Computed values

| Crystal | Space group | Method | Enthalpy of formation [eV per atom] |
|---|---|---|---|
| CuInSn2O6 | Amm2 | SevenNet-0 (machine-learned potential) | -1.1 |
| Al1 N6 Sc3 Y2 | Cm | DFT (PBEsol) | -1.7 |